CoZnIn (space group Pmmm) / r2SCAN meta-GGA / net magnetic moment μ: 0.00 Bohr magnetons per atom
Ca2AlCrO5 (space group Ima2) / r2SCAN+U / elastic tensor component C44: 90.0 GPa / elastic tensor component C55: 72.0 GPa / elastic tensor component C66: 86.5 GPa
orthorhombic YbCd₃O₄ (space group Cmmm) / r2SCAN meta-GGA / Fermi-level DOS projected onto Yb 5d orbitals (per eV per Yb atom): 0.024 / Fermi-level DOS projected onto Yb 4f orbitals (per eV per Yb atom): 4.22 / Fermi-level DOS projected onto Cd 4d orbitals (per eV per Cd atom): 0.001 / Fermi-level DOS projected onto O 2p orbitals (per eV per O atom): 0.054
La2MnScS6 (space group P21/c) / r2SCAN meta-GGA / elastic tensor component C44: 47.9 GPa / elastic tensor component C55: 33.5 GPa / elastic tensor component C66: 33.9 GPa / elastic tensor component C15: 4.6 GPa / elastic tensor component C25: 0.5 GPa / elastic tensor component C35: -0.6 GPa
orthorhombic CsCuSe₄ (space group P2₁2₁2₁) / r2SCAN+rVV10 / average Bader volume of Cs: 36.5 Å³ / average Bader volume of Cu: 14.9 Å³ / average Bader volume of Se: 30.1 Å³
rhombohedral YAgAl₂ (space group R-3m) / r2SCAN meta-GGA / bulk resistivity times mean free path along the axis where the product is largest: 27.7 ×10⁻¹⁶ Ω m²
Ba4PI3 (space group Cmmm) / r2SCAN+rVV10 / plasma energy: 2.65 eV / rms band velocity at the Fermi level: 5.12 ×10⁵ m/s / resistivity–mean free path product (ρλ): 38.0 ×10⁻¹⁶ Ω m² / minimum plasma frequency: 2.60 eV / largest principal plasma frequency: 2.73 eV / ρλ along the most favorable axis: 33.9 ×10⁻¹⁶ Ω m²
rhombohedral K₆Be₄O(CO₃)₆ (space group R-3) / r2SCAN meta-GGA / linear pressure coefficient of Eg: 128 meV/GPa / calculated derivative of the band gap with respect to ln V: -3.99 eV / calculated dE_g^dir/d ln V: -3.81 eV / bulk modulus: 31.3 GPa